Simulation summary

According to transition-state theory on HSE06-D3(BJ)//r2SCAN+rVV10, the reaction O-[C3H9Si]* + NiCp2 → O-Ni(C5H5)* + [C3H9Si]C5H5 (NiCp2 = bis(cyclopentadienyl)nickel) at a full inhibitor layer of (dimethylamino)trimethylsilane (bound by SiMe3(NMe2) + H* → SiC3H9* + C2H7N; 2.8 per nm²) on amorphous SiO₂ film surface with an areal OH density of 4.1/nm² (1.45 nm² supercell, gas pressure 10 Pa) (remark: not checked against measurements; one patch of a glass that a learned potential made; the slab has a lower form; with estimated vibrations) has a log10 of the rate constant of the reaction from the adsorbed state in s⁻¹ (250 °C) of -19.9.
At the rev-vdW-DF2//r2SCAN+rVV10 level, TiBr4 adsorbed on a full inhibitor layer of aniline (bound by aniline → C6H6N* + ½ H2; 5.4 per nm²) on bare Cu(111) (1.48 nm² cell) (remark: not checked against measurements) shows a molecular adsorption energy (negative if bound) of -0.39 eV.
According to r2SCAN+rVV10, the reaction [C2H3O2]* + Hf(MeCp)2Me2 → Me* + [C2H3O2]Hf(MeCp)2Me* (Hf(MeCp)2Me2 = dimethylbis(methylcyclopentadienyl)hafnium) at a full inhibitor layer of acetic acid (bound by AcOH → C2H3O2* + ½ H2; 7.4 per nm²), less one molecule per cell, on bare W(110) slab (lateral cell area: 1.48 nm²) (remark: not checked against measurements; from a constrained structure, not a true saddle) has a transition-state energy (relative to the separated reactants) of 3.78 eV.
At the r2SCAN+rVV10 level, the reaction C4H11O3Si* + H2O → Si(nBu)(OH)3 + OH* at a full inhibitor layer of butyltrihydroxysilane (bound by Si(nBu)(OH)3 → SiC4H11O3* + ½ H2; 5.1 per nm²) on bare Ru(0001) slab (lateral cell area: 1.57 nm²) shows a Bader charge of the reacting H atom at the transition state of 0.65 e.
According to r2SCAN+rVV10, HfCl4 adsorbed on a full inhibitor layer of pinacolborane (bound by HBpin + H* → BC6H12O2* + H2; 1.7 per nm²), less one molecule per cell, on amorphous Si₃N₄ with surface densities of 4.3 NH₂ and 4.3 NH per nm² (lateral cell area: 1.16 nm²) (remark: not checked against measurements; one patch of a glass that a learned potential made; the slab has a lower form) has a molecular adsorption energy (negative if bound) of -2.05 eV.
At the rev-vdW-DF2//r2SCAN+rVV10 level, HfCl4 adsorbed on a full inhibitor layer of aniline (bound by aniline → C6H6N* + ½ H2; 2.4 per nm²) on bare Ta(110) (1.23 nm² cell) (remark: not checked against measurements) shows a molecular adsorption energy (negative if bound) of -0.78 eV.
According to transition-state theory on HSE06-D3(BJ)//r2SCAN+rVV10, the reaction Mo(PhEt)(PhEt·H)* + H2 → MoH(PhEt)* + PhEt·H2 on amorphous Ta₂O₅ with 4.7 OH per nm² after the reaction O-H* + Mo(PhEt)2 → O-Mo(PhEt)(PhEt·H)* (1.27 nm² supercell, gas pressure 10 Pa) (remark: not checked against measurements; a lower path may exist; a structure isn't fully relaxed; includes a rearrangement of the surface; its electronic state is in doubt; one patch of a glass that a learned potential made; the precursor's own reaction is doubtful; the reference surface isn't in its lowest form; the saddle may be that of another motion; the slab has a lower form; the surface rearranged as it relaxed) has a Arrhenius activation energy of the reaction from the adsorbed state (250 °C) of 1.16 eV and a log10 of the rate constant of the reaction from the adsorbed state in s⁻¹ (250 °C) of 2.2.
At the transition-state theory on r2SCAN+rVV10 level, the reaction O-H* + HfCl4 → O-HfCl3* + HCl at a full inhibitor layer of 1,2-ethanedithiol (bound by ethanedithiol + OH* → C2H5S2* + H2O; 3.3 per nm²), less one molecule per cell, on amorphous HfO2 with 6.7 OH per nm² (1.19 nm² cell, gas at 10 Pa) (remark: not checked against measurements; an unconfirmed saddle; one patch of a glass that a learned potential made; with estimated vibrations) shows a log10 of the net rate per site in s⁻¹, ignoring competing reactions (150 °C) of 1.8, a log10 of the net rate per site in s⁻¹, ignoring competing reactions (250 °C) of 2.9 and a log10 of the net rate per site in s⁻¹, ignoring competing reactions (350 °C) of 2.4.